dried amorphous SiO2, with strained, exposed Si and 1.4 free OH per nm², reaction SiHCl3 → SiHCl2* + Cl* (opening one of the surface's Si-O bonds), 1.45 nm² cell
functional: r2SCAN+rVV10
remark: one patch of a glass that a learned potential made; the slab has a lower form
QTAIM charge of the reacting O atom at the transition state: -1.66 e
QTAIM charge of the reacting Cl atom at the transition state: -0.76 e

amorphous Al2O3 with 7.2 OH/nm², reaction O-H* + WCl5 → O-WCl4* + HCl at a full inhibitor layer of aniline (bound by aniline + OH* → C6H6N* + H2O; 4.5 per nm²), less one molecule per cell,, 1.11 nm² cell
functional: r2SCAN+rVV10
remark: a surface atom is drawn up, over an unknown barrier; an unconfirmed saddle; one patch of a glass that a learned potential made; the slab has a lower form
QTAIM charge of the reacting O atom at the transition state: -1.37 e
QTAIM charge of the reacting H atom at the transition state: 0.47 e
QTAIM charge of the reacting W atom at the transition state: 2.33 e
QTAIM charge of the reacting Cl atom at the transition state: -0.56 e

amorphous HfO2 with 6.7 OH/nm², reaction O-H* + Hf(NMe2)4 → O-Hf(NMe2)3* + HNMe2 (Hf(NMe2)4 = tetrakis(dimethylamido)hafnium) at a full inhibitor layer of ethanol (bound by EtOH + OH* → C2H5O* + H2O; 5.9 per nm²), less one molecule per cell,, 1.19 nm² cell
functional: r2SCAN+rVV10
remark: an unconfirmed saddle; one patch of a glass that a learned potential made
QTAIM charge of the reacting O atom at the transition state: -1.36 e
QTAIM charge of the reacting H atom at the transition state: 0.40 e
QTAIM charge of the reacting Hf atom at the transition state: 2.42 e
QTAIM charge of the reacting N atom at the transition state: -1.15 e

β-Si3N4(0001) slab carrying 6.0 OH and 6.0 NH surface groups per nm², reaction O-H* + HfCp(OMe)3 → O-Hf(OMe)3* + CpH (HfCp(OMe)3 = (cyclopentadienyl)trimethoxohafnium), 1.50 nm² cell
functional: r2SCAN+rVV10
remark: the slab has a lower form
QTAIM charge of the reacting O atom at the transition state: -1.49 e
QTAIM charge of the reacting H atom at the transition state: 0.42 e
QTAIM charge of the reacting Hf atom at the transition state: 2.61 e

native cobalt oxide, modelled as wurtzite CoO(0001) with 5.7 bridging OH/nm², reaction O-H* + Hf(NMe2)4 → O-Hf(NMe2)3* + HNMe2 (Hf(NMe2)4 = tetrakis(dimethylamido)hafnium) at a full inhibitor layer of acetic acid (bound by AcOH + OH* → C2H3O2* + H2O; 5.7 per nm²), less one molecule per cell,, 1.40 nm² cell
functional: r2SCAN+rVV10
QTAIM charge of the reacting O atom at the transition state: -1.28 e
QTAIM charge of the reacting H atom at the transition state: 0.53 e
QTAIM charge of the reacting Hf atom at the transition state: 2.50 e
QTAIM charge of the reacting N atom at the transition state: -1.22 e

hydroxylated m-ZrO2(-111) with 4.5 × 10¹⁴ bridging OH/cm², reaction O-H* + MoCl5 → O-MoCl4* + HCl at a full inhibitor layer of acetylacetone (enol) (bound by Hacac + OH* → C5H7O2* + H2O; 3.0 per nm²), 1.33 nm² cell
functional: r2SCAN+rVV10
remark: an unconfirmed saddle
QTAIM charge of the reacting O atom at the transition state: -1.01 e
QTAIM charge of the reacting H atom at the transition state: 0.46 e
QTAIM charge of the reacting Mo atom at the transition state: 2.20 e
QTAIM charge of the reacting Cl atom at the transition state: -0.46 e